Calculated properties

Sc2HfN3 (#164)
functional: r²SCAN
ρ: 7.52 g/cm^3
decomposition energy (negative if stable): 13 meV atom⁻¹
cohesive energy per atom: 6.96 eV per atom
electronic DOS g(E_F): 0.17 per eV per atom

Ga4GeO7 (#31)
functional: r²SCAN
ρ: 4.46 g/cm^3
decomposition energy (negative if stable): 142 meV atom⁻¹
cohesive energy per atom: 4.75 eV per atom

elpasolite K2NaScF6
functional: r²SCAN
ρ: 2.89 g/cm^3
decomposition energy (negative if stable): -28 meV atom⁻¹
cohesive energy per atom: 4.78 eV per atom

Ta3CoAl2C (#227)
functional: r²SCAN
ρ: 11.57 g/cm^3
decomposition energy (negative if stable): -44 meV atom⁻¹
cohesive energy per atom: 6.78 eV per atom
electronic DOS g(E_F): 0.38 per eV per atom

Mg2Pt (#140)
functional: r²SCAN
ρ: 7.20 g/cm^3
decomposition energy (negative if stable): -8 meV atom⁻¹
cohesive energy per atom: 3.77 eV per atom
electronic DOS g(E_F): 0.23 per eV per atom

HfPtSi (#62)
functional: r²SCAN
ρ: 13.92 g/cm^3
decomposition energy (negative if stable): -98 meV atom⁻¹
cohesive energy per atom: 6.76 eV per atom
electronic DOS g(E_F): 0.07 per eV per atom

AgAlTeS (#24)
functional: r²SCAN
ρ: 4.77 g/cm^3
decomposition energy (negative if stable): 53 meV atom⁻¹
cohesive energy per atom: 3.56 eV per atom

ScCoGe (#62)
functional: r²SCAN
ρ: 6.34 g/cm^3
decomposition energy (negative if stable): -41 meV atom⁻¹
cohesive energy per atom: 4.90 eV per atom
electronic DOS g(E_F): 0.29 per eV per atom

Fe7Ge (#139)
functional: r²SCAN
ρ: 7.93 g/cm^3
decomposition energy (negative if stable): 66 meV atom⁻¹
cohesive energy per atom: 4.55 eV per atom
electronic DOS g(E_F): 0.50 per eV per atom

Sc3Cu4Ge4 (#71)
functional: r²SCAN
ρ: 6.52 g/cm^3
decomposition energy (negative if stable): -38 meV atom⁻¹
cohesive energy per atom: 4.54 eV per atom
electronic DOS g(E_F): 0.20 per eV per atom

Ru2B3 (P63/mmc)
functional: r²SCAN
ρ: 8.33 g/cm^3
decomposition energy (negative if stable): -28 meV atom⁻¹
cohesive energy per atom: 6.59 eV per atom
electronic DOS g(E_F): 0.19 per eV per atom
experimental value: density 8.32 g/cm³ (hexagonal, theoretical density)

CdGa10O16 (#160)
functional: r²SCAN
ρ: 6.11 g/cm^3
decomposition energy (negative if stable): 27 meV atom⁻¹
cohesive energy per atom: 4.74 eV per atom

Sr8Sb4OF2 (#139)
functional: r²SCAN+rVV10
ρ: 4.78 g/cm^3
decomposition energy (negative if stable): 18 meV atom⁻¹
cohesive energy per atom: 4.21 eV per atom

ordered Mg0.8Zn0.2Se (#36)
functional: r²SCAN
ρ: 3.62 g/cm^3
decomposition energy (negative if stable): 7 meV atom⁻¹
cohesive energy per atom: 3.44 eV per atom

Pd3Te4 (#12)
functional: r²SCAN+rVV10
ρ: 8.47 g/cm^3
decomposition energy (negative if stable): 11 meV atom⁻¹
cohesive energy per atom: 3.66 eV per atom
electronic DOS g(E_F): 0.43 per eV per atom

Sr3Ga2O6 (I4/mmm)
functional: r²SCAN
ρ: 5.52 g/cm^3
decomposition energy (negative if stable): 15 meV atom⁻¹
cohesive energy per atom: 5.18 eV per atom